the gas-phase reaction HfCp2Me2 → HfCp2Me + Me | PBE0-D3(BJ) | Hf-C distance to the leaving ligand in the reactant: 2.247 Å | total Wiberg-Mayer bond order to the leaving ligand: 0.82 | relaxed force constant of the bond that breaks: 174 N/m | Bader charge on the leaving ligand in the reactant: -0.57 e | electronic dissociation energy to unrelaxed fragments: 354 kJ/mol